{"compound": "amorphous SiO2 with 4.1 OH per nm²", "system": "Si atom (in Cl5Si2; bonded to 3 Cl and Si) of the adsorbed product of the step O-H* + Si2Cl6 → O-Si(SiCl3)Cl2* + HCl (SiCl3 = trichlorosilyl), coverage 0.69 per nm²", "method": "HSE06 ΔSCF on r2SCAN+rVV10 geometries", "remark": "not checked against measurements; one small patch, and a learned potential made the glass; the surface is metastable, as it has a lower form; the product may have lower forms", "Si 2p3/2 binding energy shift relative to Si bonded to 3 Cl and Si in gas-phase Si₂Cl₆ [eV]": -0.52}
{"compound": "F-terminated amorphous Al₂O₃ (7.2 F nm⁻²)", "system": "Si atom (bonded to 4 F, and to O of the surface) of intact adsorbed SiF4, adsorbed at a surface density of 0.90 × 10¹⁴ per cm²", "method": "r2SCAN ΔSCF on r2SCAN+rVV10 geometries", "remark": "not checked against measurements; one small patch, and a learned potential made the glass; the surface is metastable, as it has a lower form; at best metastable, as a reacted form is lower; a bond of the surface opens", "shift in Si 2p3/2 core ionisation energy relative to silicon attached to 4 F in SiF₄ gas [eV]": -0.73, "initial-state Si 2p3/2 chemical shift referenced to Si bonded to 4 F atoms in the free SiF₄ molecule [eV]": 0.88, "core-hole screening part of the Si 2p3/2 CLS relative to Si coordinated to 4 F in an isolated SiF₄ molecule [eV]": -1.61}